With r2SCAN meta-GGA, we obtain for Ni2GaAs (P21/c) an optical absorption per unit volume of a small spherical particle in water between 400 and 700 nm of 15 μm²/μm³ and an optical absorption per unit volume of a small spherical particle in water between 700 and 1350 nm of 4.9 μm²/μm³. With r2SCAN meta-GGA, we obtain for TmRu2Si2 (I4/mmm) an optical absorption per unit volume of a small spherical particle in water between 400 and 700 nm of 18 μm²/μm³ and an optical absorption per unit volume of a small spherical particle in water between 700 and 1350 nm of 8.2 μm²/μm³. Calculations on V5Mo7 (C2/m) with r2SCAN meta-GGA yield an optical absorption per unit volume of a small spherical particle in water between 400 and 700 nm of 10 μm²/μm³ and an optical absorption per unit volume of a small spherical particle in water between 700 and 1350 nm of 3.7 μm²/μm³. Calculations on Y8NSe3S4 (R-3m) with r2SCAN meta-GGA yield an optical absorption per unit volume of a small spherical particle in water between 400 and 700 nm of 41 μm²/μm³ and an optical absorption per unit volume of a small spherical particle in water between 700 and 1350 nm of 8.6 μm²/μm³. Calculations on B2 TmIr with r2SCAN meta-GGA yield an optical absorption per unit volume of a small spherical particle in water between 400 and 700 nm of 28 μm²/μm³ and an optical absorption per unit volume of a small spherical particle in water between 700 and 1350 nm of 3.7 μm²/μm³. Calculations on La3NiIr2Sn3 (P-62m) with r2SCAN meta-GGA yield an optical absorption per unit volume of a small spherical particle in water between 400 and 700 nm of 12 μm²/μm³ and an optical absorption per unit volume of a small spherical particle in water between 700 and 1350 nm of 4.3 μm²/μm³. Calculations on Pd6Ga2B (Fm-3m) with r2SCAN meta-GGA yield an optical absorption per unit volume of a small spherical particle in water between 400 and 700 nm of 18 μm²/μm³ and an optical absorption per unit volume of a small spherical particle in water between 700 and 1350 nm of 2.5 μm²/μm³. With r2SCAN meta-GGA, we obtain for Pt3Cu2Au (P-3m1) an optical absorption per unit volume of a small spherical particle in water between 400 and 700 nm of 18 μm²/μm³ and an optical absorption per unit volume of a small spherical particle in water between 700 and 1350 nm of 3.6 μm²/μm³. Calculations on NbVPd2 (P4/mmm) with r2SCAN meta-GGA yield an optical absorption per unit volume of a small spherical particle in water between 400 and 700 nm of 14 μm²/μm³ and an optical absorption per unit volume of a small spherical particle in water between 700 and 1350 nm of 3.8 μm²/μm³. With r2SCAN meta-GGA, we obtain for Hf3NbAl2C2 (P3m1) an optical absorption per unit volume of a small spherical particle in water between 400 and 700 nm of 14 μm²/μm³ and an optical absorption per unit volume of a small spherical particle in water between 700 and 1350 nm of 6.1 μm²/μm³. With r2SCAN meta-GGA, we obtain for Rh2Ti4S9 (P-3c1) an optical absorption per unit volume of a small spherical particle in water between 400 and 700 nm of 18 μm²/μm³ and an optical absorption per unit volume of a small spherical particle in water between 700 and 1350 nm of 8.1 μm²/μm³. Calculations on Hf6NbIn5 (Cmmm) with r2SCAN meta-GGA yield an optical absorption per unit volume of a small spherical particle in water between 400 and 700 nm of 13 μm²/μm³ and an optical absorption per unit volume of a small spherical particle in water between 700 and 1350 nm of 5.2 μm²/μm³.